First-principles data

When In3GaP3Sb in R3m (-1.5% uniaxial strain along [1-100]) is calculated with r²SCAN, the min. optical phonon freq. at Γ (imag. as negative) is 39.57 1/cm.
When Cu₂CdGeS₂Se₂ in Fmm2 (biaxially strained by -3.6% in the (001) plane) is calculated with r²SCAN, the min. optical phonon freq. at Γ (imag. as negative) is 51.42 1/cm.
When Zr₂N₂O in I4/mmm is calculated with GGA-PBEsol, the min. optical phonon freq. at Γ (imag. as negative) is 163.2 1/cm, the average high-frequency dielectric constant is 5.914 and the isotropically averaged refractive index n(λ → ∞) is 2.432.
We ran PET-OMat-S (machine-learned potential) on B19 TiAu in Pmma and found that its min. optical phonon freq. at Γ (imag. as negative) is 68.80 1/cm.
We ran r²SCAN on Heusler HfCo₂Ga and found that its min. optical phonon freq. at Γ (imag. as negative) is 189.8 1/cm.
When Pb₅C₄Ge in I4̄m2 is calculated with r²SCAN, the min. optical phonon freq. at Γ (imag. as negative) is 30.42 1/cm.
When arsenic triselenide (As₂Se₃) in P3̄m1 is calculated with optB86b-vdW, the min. optical phonon freq. at Γ (imag. as negative) is 65.73 1/cm.
We ran GGA-PBEsol on Mn4Al3Si in P4/mmm and found that its min. optical phonon freq. at Γ (imag. as negative) is 126.7 1/cm.
When AlNbO4 in Cmmm is calculated with GGA-PBEsol, the min. optical phonon freq. at Γ (imag. as negative) is -50.16 1/cm, the average high-frequency dielectric constant is 5.164 and the isotropically averaged refractive index n(λ → ∞) is 2.272.
When Cl₃F in Cmc2₁ (under 8 GPa) is calculated with HSE06+D3, the min. optical phonon freq. at Γ (imag. as negative) is -30.46 1/cm.
When Y₆Zn₃AlGa₂ in Immm is calculated with r²SCAN, the min. optical phonon freq. at Γ (imag. as negative) is 55.47 1/cm.
We ran MACE-MPA-0 (machine-learned potential) on AgIn₂NiBiSb in C2 (under 2 GPa) and found that its min. optical phonon freq. at Γ (imag. as negative) is 18.76 1/cm.
We ran GGA-PBEsol on Fe₂Ni₃Au in P4/mmm and found that its min. optical phonon freq. at Γ (imag. as negative) is 73.99 1/cm.
When NbCo₂Cu in Fm3̄m (biaxially strained by +0.75% in the (001) plane) is calculated with GGA-PBEsol, the min. optical phonon freq. at Γ (imag. as negative) is 206.3 1/cm.
We ran GGA-PBEsol on TlInS in Cmcm (cell parameters taken from KInS) and found that its min. optical phonon freq. at Γ (imag. as negative) is 14.36 1/cm.
We ran GGA-PBEsol on LaRu₂GeSi in I4mm and found that its min. optical phonon freq. at Γ (imag. as negative) is 117.2 1/cm, its phonon contribution to the basal-plane electrical resistivity at 300 K is 26.35 μΩ·cm, its phonon-limited electrical resistivity ρc at 300 K is 9.292 μΩ·cm, its total EPC strength λ is 0.246 and its electron mean free path at 300 K is 9.947 nm.
When ThSi2-type YSi2 in I41/amd (+3% biaxial strain in the (110) plane) is calculated with GGA-PBEsol, the min. optical phonon freq. at Γ (imag. as negative) is 89.34 1/cm.
We ran PET-OMat-S (machine-learned potential) on Fe₅Al₄Si in P4/mmm (biaxially strained by +1.5% in the (110) plane) and found that its min. optical phonon freq. at Γ (imag. as negative) is 95.11 1/cm.
When Nb₃Te₂ in I4/mmm (biaxially strained by -1% in the (001) plane) is calculated with rVV10, the min. optical phonon freq. at Γ (imag. as negative) is 53.73 1/cm.
When In₅GaAsPSb₄ in Cm (uniaxial strain ∥ [100]: +0.5%) is calculated with r²SCAN, the min. optical phonon freq. at Γ (imag. as negative) is 34.34 1/cm.
When Sr₂Sc₃InO₈ in Cm (biaxially strained by +1.5% in the (100) plane) is calculated with r²SCAN, the min. optical phonon freq. at Γ (imag. as negative) is 81.17 1/cm.
We ran r²SCAN on Au₂CdSnSe₄ in I4̄2m and found that its min. optical phonon freq. at Γ (imag. as negative) is -28.67 1/cm.
We ran PET-MAD-S 1.6 (machine-learned potential) on SrMgNI in P3̄m1 and found that its min. optical phonon freq. at Γ (imag. as negative) is 47.48 1/cm.
We ran HSE06 on La₃BiAs₂ in Immm and found that its min. optical phonon freq. at Γ (imag. as negative) is 65.45 1/cm.